According to HSE06-D3(BJ)//r²SCAN+rVV10 with a ωB97M-V cluster correction, the etch step (*O)3SiF + CF2(g) → (*O)2SiF-CF2-*O (CF2 inserting into the Si-O back bond) on α-cristobalite SiO<sub>2</sub>(101) with a surface fluorine density of 4.9 nm⁻² (1.63 nm² surface cell) (remark: not checked against measurements) has a binding energy of the reactant to the surface (negative if bound) of -0.19 eV and a reaction energy ΔE<sub>r</sub> (product relative to isolated reactants) of -0.43 eV.